[r²SCAN+rVV10 with HSE06 band edges] rhombohedral CdCN2(01-12) deposited on hexagonal WSe2(0001): valence band lineup (CdCN2 measured from WSe2) = -0.482 eV, conduction band lineup (CdCN2 measured from WSe2) = 1.70 eV
[r²SCAN+rVV10 with HSE06 band edges] cubic Cs2PbCl6(111) deposited on orthorhombic Ag2GeS3(100): valence band lineup (Cs2PbCl6 measured from Ag2GeS3) = -1.82 eV, conduction band lineup (Cs2PbCl6 measured from Ag2GeS3) = -1.02 eV
[r²SCAN+rVV10 with HSE06 band edges] half-Heusler LiAlSi(100) deposited on cubic Si(100): valence band lineup (LiAlSi measured from Si) = 0.269 eV, conduction band lineup (LiAlSi measured from Si) = -0.384 eV
[r²SCAN+rVV10 with HSE06 band edges] R-3 ZnPtF6(01-12) on R-3c GaF3(01-12): valence band lineup (ZnPtF6 measured from GaF3) = 2.10 eV, conduction band lineup (ZnPtF6 measured from GaF3) = -1.39 eV
[r²SCAN+rVV10 with HSE06 band edges] Pnnm CaBr2(100) on I41/amd HfSiO4(101), fit 2: valence band lineup (CaBr2 measured from HfSiO4) = 2.05 eV, conduction band lineup (CaBr2 measured from HfSiO4) = 0.642 eV
[r²SCAN+rVV10 with HSE06 band edges] rhombohedral AgScO2(0001) deposited on orthorhombic AlInN2(110) [wurtzite (10-10)], lattice match 2: valence band lineup (AgScO2 measured from AlInN2) = 0.711 eV, conduction band lineup (AgScO2 measured from AlInN2) = 1.72 eV
[r²SCAN+rVV10 with HSE06 band edges] orthorhombic SrGd2O4(100) deposited on hexagonal WSe2(0001) (remark: 4f levels left out): valence band lineup (SrGd2O4 measured from WSe2) = -0.0582 eV, conduction band lineup (SrGd2O4 measured from WSe2) = 3.61 eV
[r²SCAN+rVV10 with HSE06 band edges] cubic RbBr(100) deposited on tetragonal TeO2(100): valence band lineup (RbBr measured from TeO2) = 0.356 eV, conduction band lineup (RbBr measured from TeO2) = 1.59 eV